DFT results

formula	symmetry	functional	calculated E_gap [eV]
CrAs2	No. 12	PBEsol+SOC	0.00
Ba4PtAu	No. 12	r²SCAN	0.00